{"compound": "trigonal GaCaLiF₆", "space_group": "P312", "system": "Oᵢ⁰ defect, 27-atom cell", "method": "vdW-DF-cx", "calculated width of the largest electronic gap close to E_F [eV]": 4.179, "calculated E_gap (HOMO-LUMO) [eV]": 4.179}
{"compound": "KOsOCl4", "space_group": "C2/m", "system": "sheet, 1 layer", "method": "r²SCAN+D3(BJ)", "heat of formation [eV atom⁻¹]": -1.2}
{"compound": "trigonal Zr₅Te₆", "space_group": "P3̄m1", "system": "Sb_{Zr} defect (site 1 of 4), 1 in 15", "method": "r2SCAN", "density of electronic states g(E) within roughly 0.4 eV on either side of the Fermi level [states/eV per atom]": 0.617}
{"compound": "rhombohedral Mo₃Ta₂", "space_group": "R3̄m", "method": "AM05", "density of electronic states g(E) within roughly 0.2 eV on either side of the Fermi level [states/eV per atom]": 0.475}
{"compound": "monoclinic AlGa₃InSb₅", "space_group": "Cm", "method": "HSE06", "atomic volume [Å^3/atom]": 30}
{"compound": "tetragonal Fe₃Si", "space_group": "P4/mmm", "system": "V_{Si}⁰ defect, 32-atom cell", "method": "PBEsol", "density of electronic states g(E) within roughly 0.4 eV on either side of the Fermi level [states/eV per atom]": 0.999, "spin polarisation in the vicinity of the Fermi level [%]": 4.55, "maximum atom-resolved spin moment [μB]": 2.281}
{"compound": "(110) cubic AuMoTi₂ surface", "space_group": "Fm3̄m", "system": "11.1 Å film", "method": "r²SCAN+SOC", "remark": "doubtful: it includes the strain energy of another functional's geometry", "surface formation energy [J m-2]": 2.1}
{"compound": "ThCr2Si2-type BaRu2As2", "space_group": "I4/mmm", "system": "(101) surface, 11.8 Å film", "method": "PBEsol", "surface formation energy [J m-2]": 1.4}